We ran AM05 on neutral Zr on the Hf site (Zr_Hf) (site 3 of 3) in orthorhombic ZrHf3O8 (Pmmm) (24-atom cell, μ_i = μ_i(pure element)) and found that its formation energy is 0.3 eV.
We ran DFT (PBE) on a neutral In vacancy (site 3 of 4) in In4P3Sb (P3m1) (32-atom cell, from the pure elements) (remark: doubtful) and found that its formation energy is 3.3 eV.
We ran PBE+D3(BJ) on a neutral Se vacancy defect (Vac_Se) (site 1 of 4) in trigonal Ga2SeS (P3m1) (48-atom cell, μ_i = μ_i(pure element)) and found that its formation energy is 2.5 eV.
We ran PET-MAD-S 1.6 (machine-learned potential) on a neutral As vacancy defect (Vac_As) (site 2 of 3) in monoclinic Nb2AsP (Cm) (36-atom cell, μ_i = μ_i(pure element)) and found that its formation energy is 3.8 eV.